{"formula": "FeTi2Si2", "sg": "C2/m", "case": "(010) surface, 7.5 Å film", "xc": "HSE06", "theoretical band-gap energy [eV]": 0.00}
{"formula": "ZrTe₂", "sg": "C2/m", "case": "(110) surface plane, d_slab = 10.7 Å", "xc": "HISS", "theoretical band-gap energy [eV]": 0.00}
{"formula": "RbSr2BiO5", "sg": "Immm", "case": "(100) surface, 8.5 Å film", "xc": "r2SCAN", "theoretical band-gap energy [eV]": 1.55}
{"formula": "Zn₂SnO₄", "sg": "Cmmm", "case": "(110) surface plane, d_slab = 9.6 Å", "xc": "HSE06", "theoretical band-gap energy [eV]": 3.19}